DFT results

Formula & System & Method & Remark & Highest harmonic vibrational frequency of H [cm-1] & net Bader charge of H [e] \\
\hline
an O vacancy holding one H in amorphous InGaZnO4 (cooled at 270 K/ps) & charge -1, with H bonded to In at 1.88 Å, In at 2.07 Å, and 2.62 Å from the nearest O & r²SCAN & a learned potential made the glass; this method's wavenumbers just missed their lab check & 1354 & -0.47 \\